Calculated properties

* O vacancy near the interface of orthorhombic HfO<sub>2</sub>(100) on amorphous SiO<sub>2</sub>, a-SiO<sub>2</sub> side, 4.6 Å from interface 2, site with 2 Si nearest neighbors: HISS (remark: one site in one model; not converged with the cell's size; the same calculation in HSE06 missed its lab check) ε(+2/0) − E<sub>VBM</sub> (orthorhombic HfO<sub>2</sub>) 2.80 eV